Computed values

| compound | system | functional | average distance between the defect B and its 4 neighbouring Si atoms in a supercell of 64 lattice sites sampled at a single k-point [Å] | total spin moment m_spin [μ_B] |
|---|---|---|---|---|
| elemental silicon-I | B–Mn complex (B_Si–Mnᵢ), 0 charge state, slightly distorted from C3v to Cs | r2SCAN meta-GGA | 2.137 | 4 |